DFT results

Cu16Mo7O32Se in I222 was studied in r2SCANh, where its calculated bandgap energy equals 2.3 eV.
SrCaAl2Si2N6 in P1 was studied in HSE06+D3, where its calculated smallest valence-to-conduction band separation at the same k-point equals 4.66 eV, its bandgap calculated with spin–orbit coupling (SOC) equals 4.66 eV, its mass density equals 3.83 g/cm³ and its E_hull (compound itself excluded from the hull) equals 9 meV per atom.
Hf3MgN4 in Pm-3m was studied in DFT (r2SCAN), where its net magnetic moment μ equals 0.0 μB/atom.
Ni4Hf3Ge4 in Immm was studied in DFT (r2SCAN), where its mass density equals 10.94 g/cm³, its E_hull (compound itself excluded from the hull) equals 22 meV per atom, its E_coh equals 5.54 eV per atom and its electronic density of states at the Fermi level N(E_F) equals 0.30 per eV per atom.